Computed values

Within ensemble Monte Carlo (on r2SCAN's valleys corrected by HSE06), MgHgSe2 (P-4m2, no. 115) is found to have a transient electron drift velocity averaged over the initial 50 nm at 100 kV/cm of 3.14 10⁷ cm/s and an electron drift velocity at 100 kV/cm of 1.01 10⁷ cm/s.

Cd3BeS4 (I-42m, no. 121) was studied in ensemble Monte Carlo (on r2SCAN's valleys corrected by HSE06), where its transient electron drift velocity averaged over the initial 50 nm at 100 kV/cm equals 1.96 10⁷ cm/s and its electron drift velocity at 100 kV/cm equals 1.97 10⁷ cm/s.

ZnAl2Se4 (I-4) (bands: hse06, direction: fastest, kelvin: 300, field: 100, length: 50, height: 0.4) was studied in ensemble Monte Carlo (on r2SCAN's valleys corrected by HSE06, with an input set by hand) (remark: with an input chosen by hand), where its transient electron drift velocity averaged over the initial 50 nm at 100 kV/cm equals 2.05 10⁷ cm/s and its electron drift mobility in the field direction from Monte Carlo simulation equals 490 cm² V⁻¹ s⁻¹.

Within ensemble Monte Carlo (on r2SCAN's valleys corrected by HSE06, with an input set by hand), MgGeAs2 (I-42d, no. 122) (bands: hse06, direction: fastest, kelvin: 300, field: 100, length: 50, deformation: 0.5) (remark: with an input chosen by hand) is found to have a transient electron drift velocity averaged over the initial 50 nm at 100 kV/cm of 2.37 10⁷ cm/s and an electron drift mobility in the field direction from Monte Carlo simulation of 4100 cm² V⁻¹ s⁻¹.

Within ensemble Monte Carlo (on r2SCAN's valleys corrected by HSE06, with an input set by hand), CaGa2P2 (P63/mmc, no. 194) (bands: hse06, direction: fastest, kelvin: 300, field: 100, length: 50, alpha: 0) (remark: with an input chosen by hand) is found to have a transient electron drift velocity averaged over the initial 50 nm at 100 kV/cm of 1.59 10⁷ cm/s and an electron drift mobility in the field direction from Monte Carlo simulation of 340 cm² V⁻¹ s⁻¹.

Within ensemble Monte Carlo (on r2SCAN's valleys corrected by HSE06), GaGeS3 (P-31m, no. 162) is found to have a transient electron drift velocity averaged over the initial 50 nm at 100 kV/cm of 1.89 10⁷ cm/s and an electron drift velocity at 100 kV/cm of 1.04 10⁷ cm/s.